Calculated properties

| Formula | Space group | System | Theory | Result |
|---|---|---|---|---|
| cubic Cs2TlMnCl6 | Fm-3m, no. 225 | neutral Tl-on-Cs antisite, 40-atom cell | LDA | density of states within about 0.4 eV of the Fermi level 0.179 states/eV per atom; spin polarisation near the Fermi level 99.76 %; net spin moment of the cell 16 μB; largest spin moment on one atom 3.687 μB |
| (11-20)-oriented C40 TiSi2 surface | P6222, no. 180 | 8.6 Å film | HSE06 | density of states within about 0.2 eV of the Fermi level 0.356 states/eV per atom |